Simulation summary

DFT (r2SCAN) run on Co6Fe5Si in Immm finished: μ_0M_s = 2.18 T, DOS spin polarization at EF = -5 %
DFT (r2SCAN) run on ZnSr2TeO6 in C2/m finished: energy separation between the two highest valence bands = 0.03 eV
DFT (r2SCAN) run on CdNa2OTe in P4/mmm finished: average net Bader charge per Na atom = 0.84 e, average net Bader charge per Cd atom = 0.91 e, average net Bader charge per O atom = -1.36 e, average net Bader charge per Te atom = -1.23 e
DFT (r2SCAN) run on Al2Ni3Ca in P6/mmm finished: optical reflectivity R at 450 nm = 40 %, optical reflectivity R at 550 nm = 58 %, optical reflectivity R at 633 nm = 69 %, optical reflectivity R at 650 nm = 70 %
DFT (r2SCAN) run on Pt9IrMn2 in P4/mmm finished: relative change in magnetic moment per unit volumetric strain, (dM/M)/(dV/V) = 0.52, bulk modulus B = 244 GPa
r2SCAN+rVV10 shifted to the HSE06 gap run on ZnTlSbCl6 in P312 finished: threshold energy for direct absorption of 1 per micrometer = 3.86 eV, calculated optical absorption onset relative to Eg = 0.05 eV, threshold energy for direct absorption of 10 per micrometer = 4.06 eV, direct absorption coefficient at 589 nm = 0.00 per μm, η_max of an ideal 0.5 μm thick solar cell (direct transitions only) = 0.1 %
r2SCAN shifted to the HSE06 gap run on RbPuO5P in C2/c finished: calculated optical absorption onset relative to Eg = 0.42 eV, threshold energy for direct absorption of 10 per micrometer = 3.19 eV, direct absorption coefficient at 589 nm = 0.00 per μm, η_max of an ideal 0.5 μm thick solar cell (direct transitions only) = 3.5 %
r2SCAN + spin-orbit coupling run on RbSbTeO6 in P312 finished: hole-band spin splitting = 2 meV, spin-splitting energy ΔE (CB) = 0.00 meV
DFT (r2SCAN) run on RuZn5 in Immm finished: smallest zinc–zinc separation d_min = 2.44 Å, nearest-neighbour Ru–Zn distance = 2.62 Å
r2SCAN shifted to the HSE06 gap run on AlAgP2O7 in P21/c finished: threshold energy for direct absorption of 1 per micrometer = 6.03 eV, calculated optical absorption onset relative to Eg = 0.71 eV, threshold energy for direct absorption of 10 per micrometer = 8.04 eV, direct absorption coefficient at 589 nm = 0.00 per μm, η_max of an ideal 0.5 μm thick solar cell (direct transitions only) = 0.0 %
DFT (r2SCAN) run on Na4PmTb3S8 in R-3m finished: nearest-neighbour Tb–S distance = 2.76 Å, nearest-neighbour Pm–S distance = 2.81 Å, nearest-neighbour Na–S distance = 2.90 Å
r2SCAN+rVV10 run on Pr2LiCsS4 in Cmcm finished: electron effective mass m* = 0.59 m₀
DFT (r2SCAN) run on TaCoGa5 in P4/mmm (remark: metallic, and in good metals electrons carry most of the heat) finished: K/G = 2.60, speed of longitudinal sound waves = 4.74 km s⁻¹, transverse sound velocity = 2.39 km s⁻¹, average sound speed v_avg = 2.68 km s⁻¹, T_Debye = 323 K, minimum lattice thermal conductivity = 0.87 W m-1 K-1
DFT (r2SCAN) run on ZrGaS in P4/nmm finished: enthalpy of formation = -1.2 eV atom⁻¹
r2SCAN+rVV10 run on Ba6AsPo2I3 in C2/m finished: (ρλ)_max (worst transport axis) = 39.2 ×10⁻¹⁶ Ω m²
DFT (r2SCAN) run on Cu10Ni2La in Fmmm finished: enthalpy of formation = -0.1 eV atom⁻¹